[rev-vdW-DF2] NbBr2F2 (space group I4/mmm, No. 139): net magnetic moment μ = 0.00 μ_B/atom